Simulation summary

Q: What does r²SCANh give for LiH4PCO3 (P21/c) (under uniaxial strain of +1.2% in the [010] direction)?
A: The calculated band gap Eg is 7.34 eV.

Q: What does TPSSh give for β-O (R-3m) (external pressure of 1.5 GPa)?
A: The calculated band gap Eg is 2.89 eV.

Task: estimate the HSE06 result for HgInPd10Se2 (I4/mmm) ((001) in-plane biaxial strain of +2%).
Answer: calculated band gap Eg 0.00 eV

Q: What does PBEsol+DMFT give for Mo3Co3Ag2 (Pmm2)?
A: The calculated band gap Eg is 0.00 eV.